{"formula": "Sr₂ZnF₂", "sg": "I4/mmm", "xc": "DFT (r2SCAN)", "energy of formation [eV/atom]": -2.51}
{"formula": "YAB (yttrium aluminium borate)", "sg": "R32", "case": "element: O, site: O2", "xc": "the Bethe-Salpeter equation for an X-ray absorption spectrum (on r²SCAN's bands)", "remark": "at one of O's 3 sites", "cross-section at the first peak of the O K edge by the Bethe-Salpeter equation [Mb]": 1.43}